Compound  System  Functional  Remark  Result
gaseous SnCl4(PH3)  name: tetrachloro(phosphine)tin  binary-encounter-Bethe (BEB) theory on Hartree-Fock orbitals with an ωB97M-V threshold  this method missed its lab check  peak total electron-impact ionisation cross-section 19.6 Å²
OH-terminated anatase TiO₂(001) (4.7 terminal OH nm⁻²)  Cl atom (bonded to Zr, and to Ti of the surface; one of 3 alike) of intact adsorbed ZrCl4, at a coverage of 0.78/nm²  r2SCAN ΔSCF on r2SCAN+rVV10 geometries  its lab check passed, but had no case like this; the real surface's full reconstruction is left out  Cl 2p3/2 core-level binding energy (CLBE, from the surface's pre-adsorption vacuum level, aligned to one measured peak) 204.05 eV